First-principles data

When LiHSeO3 (space group P212121, No. 19) is calculated with r²SCAN, the hole mass (along a) is 3.1 m_e, the hole mass (along b) is 4.8 m_e and the hole mass (along c) is 11 m_e.
When SrCa2Pd (space group Cmcm) is calculated with r²SCAN, the mean Bader basin volume (Sr) is 27.9 Å³, the mean Bader basin volume (Ca) is 27.2 Å³ and the mean Bader basin volume (Pd) is 53.8 Å³.
We ran r²SCAN on intermetallic CrMnPt14 (space group P4/mmm, No. 123) and found that its mean Bader charge (Cr) is 1.22 e, its mean Bader charge (Mn) is 1.14 e and its mean Bader charge (Pt) is -0.17 e.
We ran r²SCAN on intermetallic Sc3Zr2Ni2 (space group C2/m, No. 12) and found that its resistivity times mean free path along worst axis is 42.5 ×10⁻¹⁶ Ω m².
When potassium strontium plutonium fluoride (K2SrPuF8) (space group I-4m2, No. 119) is calculated with r2SCAN+U, the electrons per atom (filled shells, K 3p) is 6.0, the band centre from the valence band top (filled shells, K 3p) is -10.05 eV, the electrons per atom (filled shells, Pu 6d) is 1.1, the band centre from the valence band top (filled shells, Pu 6d) is -3.36 eV, the electrons per atom (filled shells, Pu 5f) is 4.6 and the band centre from the valence band top (filled shells, Pu 5f) is -1.06 eV.
When lithium iron oxide (Li3Fe2O6) (space group C2/m, No. 12) is calculated with HSE, the calculated least direct gap is 0.99 eV.
When Ca3AuSn2 (space group P4/mmm) is calculated with r²SCAN, the reflectance (450 nm) is 43 %, the reflectance (550 nm) is 63 %, the reflectance (633 nm) is 71 % and the reflectance (650 nm) is 72 %.
We ran HSE on CrHBr4 (space group C2/c, No. 15) and found that its calculated band gap is 2.96 eV.
When Bi2CeO4Br (space group P4/mmm, No. 123) is calculated with r2SCAN+U, the energy of formation is -2.20 eV per atom.
When Gd4N2S3 (space group C2/m, No. 12) is calculated with r²SCAN, the volume is 21.9 Å³ per atom.
When ordered CsHg0.5Cd0.5Cl3 (space group Fm-3m, No. 225) is calculated with r2SCAN+rVV10, the volume is 28.9 Å³ per atom.
When MgSrBaSi2O7 (space group P21, No. 4) is calculated with r²SCAN, the distance to the next valence band is 0.00 eV.